crystal	case	theory	remark	result
gas-phase reaction SiCl3(OH) → SiCl3 + OH	-	ωB97M(2)//PBE0-D3(BJ)	not checked against measurements	bond strength as the dissociation enthalpy at T = 298 K 543.9 kJ mol⁻¹
surface reaction CH$_{2}$C(C)C(CH$_{3}$)CO(ads) + O(ads) → CHC(C)C(CH$_{3}$)CO(ads) + OH(ads) on Ru(10$\bar{1}$5)	-	optB88-vdW//rev-vdW-DF2	not checked against measurements	ΔE$_{rxn}$ (species adsorbed separately) 0.54 eV
aqueous Ga-Sb scission with HCl as the etching species (GaCl$_{2}$(H$_{2}$O)-SbH$_{2}$ cluster for GaSb)	3 additional explicit water molecules, 1 M preassociated etchant, direct pathway without an adduct, not the lowest pathway found	ωB97M-V/SMD//B3LYP-D4	this method missed its lab check; the metal has fewer neighbors than in many solids, so may react far more easily than its film; the metal may hold too few waters; ωB97M-V's barriers on metals are below measured ones	Gibbs free energy barrier at 25 °C (largest rise from the reactants or any preceding minimum) 73.8 kJ mol⁻¹
Si-Si bond cleavage in SiH$_{2}$(OH)-Si(SiH$_{3}$)$_{3}$ (a cluster model of silicon) by OH⁻ in aqueous solution	3 extra explicit H2O, [etchant] = 1 M, associative pathway	ωB97M-V/SMD//B3LYP-D4	this method missed its lab check	relative electronic energy of the product complex (separated reactants set to zero) -162.5 kJ mol⁻¹
the gas-phase oxidative addition IrCp(CO) + CH3OH → IrH(CH3O)Cp(CO)	-	ωB97M-V//ωB97X-D3(BJ)	this method missed its lab check on activation energies; strong spin-orbit coupling is left out	ΔH‡(298 K) relative to separated reactants on the singlet surface -36.9 kJ mol⁻¹
thermal ALD of RhSi on Si-terminated MnP-type RhSi(011) (axes b < a < c) from Rh(acac)(CO)2, then SiHCl3, then H2	doses: 10 Pa for 2 s then 100 Pa for 10 s then 100 Pa for 10 s, with 5 s purges, acac: acetylacetonate	a mean-field microkinetic model on rev-vdW-DF2 (worse than guessing on published processes)	this model missed its lab check; growth from the precursor alone may be false; the precursor already loosens a ligand as it lands; the model has no sink for the precursor's carbon, so any that stays limits growth; some by-products' volatility is assumed; no growth of RhSi, with solid SiO2 favoured; that may be false, as this functional puts deposition too far uphill; not yet steady	net growth per cycle (GPC) of Rh at 100 °C 0.0084 atoms/nm²; net growth per cycle (GPC) of Si at 100 °C 0.00 atoms/nm²
O + Kr system (two neutral atoms in free space)	head-on impact, CM-frame energies, lowest electronic state obtained	scalar-relativistic ωB97M-V	not checked against measurements	minimum approach distance at an energy of 1 eV 2.079 Å; minimum approach distance at an energy of 3 eV 1.487 Å; minimum approach distance at an energy of 10 eV 1.262 Å; minimum approach distance at an energy of 30 eV 1.065 Å; minimum approach distance at an energy of 100 eV 0.845 Å; minimum approach distance at an energy of 300 eV 0.635 Å
N vacancy near the interface of SiO$_{2}$ on the polar faces of Al$_{0.25}$Ga$_{0.75}$N	1.3 Å into the Al0.25Ga0.75N from interface 1, the metal face, (0001), of Al0.25Ga0.75N against SiO2, total charge +2, reaction: H in the N vacancy → the vacancy + H on a nearby anion	hybrid DFT (HSE06)	one path at one site in one model; may include a change elsewhere in the stack; not checked against measurements	forward reaction barrier 1.47 eV; reverse energy barrier 2.18 eV; energy of reaction (final minus initial state) -0.72 eV
Σ3 (112)[1$\bar{1}$0] symmetric tilt grain boundary of CsCl-structured RuAl with substitutional Cl on Ru sites	boundary loaded with 4.59 solute atoms per nm²	PBEsol + Landauer transport	the same calculation in r2SCAN missed its lab check on pure metals' clean boundaries; may not be converged	solute-induced increase in specific grain boundary resistance 2.13 fΩ m²; specific resistance 2.75 fΩ m²; ⟨R⟩, average electron reflection probability 79.0 %; Landauer G/A 0.2872 ×10¹⁵ S/m²
free-standing Hf$_{0.5}$Zr$_{0.5}$O$_{2}$ slab (parent phase: monoclinic P21/c, orientation: (010), cation layers: 6)	alternating planes of hafnium and zirconium, subjected to a biaxial strain of +1.5%, pristine surfaces	LDA on r2SCAN+rVV10 geometries	not checked against measurements	surface energy σ (mean of both faces, relative to the equally strained crystal) 1.74 J m-2; energy difference ΔE relative to the undeformed monoclinic (P21/c) bulk crystal 519.6 meV per cation; relative energy of the identically strained bulk counterpart (unstrained monoclinic P21/c bulk taken as zero) 25.1 meV per cation; unsigned vacuum potential jump ΔV$_{vac}$ between opposite faces 0.02 eV
anatase O$_{2}$Ti	titanium-site iron (Fe$_{\mathrm{Ti}}$), charge +1, spin 3/2, about D2d symmetry, nucleus: Ti with 6 O at 1.88 to 2.01 Å, 3.04 Å from the atom with the most spin, mean of 4 alike	DD-PBE0 on HSE06 geometries	hardly checked against measurements for such a metal; a lower, rearranged state exists	isotropic hyperfine parameter a for ⁴⁷Ti -1.26 MHz; titanium-47 axial hyperfine parameter b, defined by A∥ = a + 2b -0.26 MHz
methylated amorphous SiO2 (a model of SiOCH), with 2.8 Si-CH3 and 1.4 OH per nm²	p-toluidine adsorbed, 1.45 nm² cell	rev-vdW-DF2//r2SCAN+rVV10	not checked against measurements; one patch of a glass that a learned potential made; the slab may have a lower form	adsorption energy of the intact molecule, negative when bound -1.00 eV
amorphous phase of In-Ga-Zn-O with 1:1:4 cation stoichiometry	Zn atom (bonded to 4 O; 4.00 Å from the defect) at an O vacancy holding one H (charge -1; as H on metal; the missing O was bonded to 1 In and 3 Zn; nearest metals Ga at 1.5 Å, In at 1.8 Å, Zn at 2.5 Å, Zn at 2.6 Å and Zn at 3.3 Å)	DFT (r2SCAN)	such values missed their lab check; a learned potential made the glass; metals trap two of the electrons, and in HSE06 such forms are almost never as stable as charge +1	C_Q(⁶⁷Zn) 15.8 MHz; η (EFG) 0.37
Ni(EtCp)2 adsorbed on Si-terminated NiSi2(111)	-	detailed balance with unit sticking on r2SCAN+rVV10//rev-vdW-DF2	the same calculation in rev-vdW-DF2 missed its lab check on binding energies	log10 k$_{des}$(200 °C) in s⁻¹ 5.4; log10 k$_{des}$(300 °C) in s⁻¹ 8.0; log10 k$_{des}$(400 °C) in s⁻¹ 9.7
Si$_{4}$O$_{5}$N$_{2}$-on-silicon system with (001) substrate orientation	Si atom (bonded to 3 Si at 2.38 to 2.40 Å; 3.7 Å from the defect's centre; 3.2 Å into the Si from the interface) at a Si vacancy (charge -2; 0.6 Å into the Si from the interface) in a stack	hybrid DFT (HSE06)	one small model of the interface; atoms move off their sites	ground-state intrinsic atomic orbital (IAO) charge on the silicon atom -0.17 e
amorphous phase of In-Ga-Zn-O with 2:2:1 cation stoichiometry	O atom (bonded to 3 In; 3.00 Å from the defect) (the higher in coupling of 2 such) at interstitial H (charge -1; as H on metal; nearest metals In at 1.8 Å, Ga at 2.7 Å, In at 2.9 Å, Ga at 3.3 Å and Ga at 3.7 Å)	DFT (r2SCAN)	such values missed their lab check; a learned potential made the glass; usually not the lowest form at this charge; includes a lasting rearrangement of the glass	nuclear quadrupole coupling constant C_Q of ¹⁷O 5.76 MHz; η (EFG) 0.79